DFT results

| compound | symmetry | case | theory | remark | result |
|---|---|---|---|---|---|
| tetragonal CeTeCl | P4/nmm | (100) surface, 4.4 Å thin film | r2SCAN | - | net magnetic moment 0.3 μB per atom |
| orthorhombic Ru3Al2B2 | Cmmm | Si on the Al site (Si_Al), sublattice concentration 1/10 | HSE06 | doubtful: the cell isn't fully relaxed | substitution energy 0.5 eV |
| monoclinic Sr2AlGeP | P2_1/m | (010) surface, 16.9 Å thin film | r2SCAN | - | surface energy 0.9 J/m² |
| orthorhombic Co4PdNi | Amm2 | - | EAM (force field) | - | volume 12 Å³ per atom |